{"compound": "OH-functionalized silicon (111) with a single Si-OH bond at each outermost atom", "system": "etch step (*Si)3Si(OH) + HBr(g) → (*Si)3SiBr + H2O(g) (HBr replacing OH), periodic slab with a lateral area of 1.15 nm²", "method": "transition-state theory on r2SCAN+rVV10", "remark": "this method missed its lab check on barriers; a higher saddle may lie on the way; the saddle covers only a later part of the step", "log10(k/s⁻¹) for barrier crossing from the adsorbed state at 25 °C": 1.6, "log10(k/s⁻¹) for barrier crossing from the adsorbed state at 250 °C": 6.2, "log10(k/s⁻¹) for barrier crossing from the adsorbed state at 600 °C": 8.7}
{"compound": "SiO2(101) (α-cristobalite, 4.9 single silanols/nm²)", "system": "reaction O-H* + SnBr4 → O-SnBr3* + HBr (first ligand exchange), periodic cell with a 1.63 nm² cross section", "method": "transition-state theory on r2SCAN+rVV10", "remark": "this method missed its lab check on barriers; the products lie above the transition state", "log10(k/s⁻¹) from the adsorbed state at 300 °C": 5.5, "log10(k/s⁻¹) from the adsorbed state at 400 °C": 6.4}
{"compound": "clean Ge(001)-(2×1) apart from the reaction site", "system": "reaction GeCl3* → GeCl2* + Cl* (decomposition of an adsorbed fragment; the group's Cl moves to a surface Ge atom that is two bonds from its site, and its Ge atom bonds to a surface Ge atom that is two bonds from its site) at the two atoms of one dimer (Ge-GeCl3 and Ge-Cl), 2.56 nm² slab cell", "method": "transition-state theory on rev-vdW-DF2//r2SCAN+rVV10", "remark": "r2SCAN+rVV10 missed its lab check on barriers; a higher saddle may lie on the way; a state with two lone dangling bonds may have a lower, spin-polarized form; other bonds change too", "log10 of the rate constant in s⁻¹ at 300 °C": 7.6, "log10 of the rate constant in s⁻¹ at 400 °C": 8.5, "log10 of the rate constant in s⁻¹ at 500 °C": 9.1}
{"compound": "β-Si3N4(0001) facet functionalized with F at 6.0/nm² and NH at 6.0/nm²", "system": "ligand transfer F* + Ga(NMe2)3 → NMe2* + GaF(NMe2)2, which hands NMe2 to a top Si atom (originally bonded to 3 N and 1 F), lateral cell area of 1.50 nm²", "method": "transition-state theory on rev-vdW-DF2//r2SCAN+rVV10", "remark": "r2SCAN+rVV10 missed its lab check on barriers", "log10(k/s⁻¹) from the adsorbed state at 150 °C": -2.8, "log10(k/s⁻¹) from the adsorbed state at 250 °C": -0.1, "log10(k/s⁻¹) from the adsorbed state at 350 °C": 1.6}